Simulation summary

Formula & Space group & Method & Result \\
\hline
tetragonal MgPt2In & P4/mmm, tetragonal & r2SCAN+SOC & DOS near EF (about ±0.2 eV) 0.232 states/eV per atom; ⟨vF⟩ 10.57 10⁵ m/s \\
Cs2MnF2Cl4 & I4/mmm & WC & calculated Eg 1.4 eV \\